Q: What does PET-OMat-S (machine-learned potential) give for Sn2SiSe3S (Cm)?
A: The enthalpy of formation is -0.4 eV/atom.

Task: estimate the SevenNet-l3i5 (machine-learned potential) result for tetragonal Sc5Co4Cu (No. 123).
Answer: enthalpy of formation -0.4 eV/atom

Q: What does TM give for orthorhombic TaNiGe (No. 62) (remark: doubtful: it includes the strain energy of another functional's geometry)?
A: The enthalpy of formation is -0.5 eV/atom.

Q: What does MS2 give for monoclinic CsAlTe2 (No. 15) (remark: doubtful: it includes the strain energy of another functional's geometry)?
A: The enthalpy of formation is -0.9 eV/atom.

Q: What does DFT-r2SCAN give for triclinic RbICl (No. 2)?
A: The enthalpy of formation is -1.6 eV/atom.

Task: estimate the DFT-r2SCAN result for monoclinic In2Al2BAs2P3 (No. 8).
Answer: enthalpy of formation -0.4 eV/atom

Q: What does DFT-PBEsol give for monoclinic ordered Hf0.5Zr0.5TiCN (No. 12)?
A: The enthalpy of formation is -1.4 eV/atom.

Task: estimate the DFT-r2SCAN result for tetragonal Sc2CoAl4Ge2 (No. 139).
Answer: enthalpy of formation -0.6 eV/atom

Q: What does DFT-PBEsol give for tetragonal ordered Sr0.5Ca0.5AgF4 (No. 97)?
A: The enthalpy of formation is -2.5 eV/atom.

Q: What does vdW-DF-C09 give for orthorhombic HfAu5 (No. 65) (remark: doubtful: it includes the strain energy of another functional's geometry)?
A: The enthalpy of formation is -0.3 eV/atom.

Task: estimate the GAM result for tetragonal ordered Hg0.5Zn0.5SnSb2 (No. 82).
Answer: enthalpy of formation 0.0 eV/atom

Q: What does r2SCAN+D4 give for rhombohedral ordered In0.75Al0.25P (No. 166)?
A: The enthalpy of formation is -0.2 eV/atom.